First-principles data

PBEsol on HSE06 geometries run on wurtzite GaN (P6₃mc), pair made of substitutional Fe on the Ga site and substitutional S on the N site (FeGa–SN), charge 0, spin 2, about Cs symmetry, nucleus: Ga with 4 N at 1.91 to 1.97 Å, 3.15 Å from the atom with the most spin, mean of 2 alike (remark: the isotropic part lacks core polarization) finished: isotropic hf interaction constant a of ⁶⁹Ga = 20.6 MHz, axial hyperfine coupling constant b of ⁶⁹Ga (with A∥ = a + 2b) = 1.08 MHz